1. Al₂GaP₃ (No. 146): r²SCAN E_form -0.67 eV/atom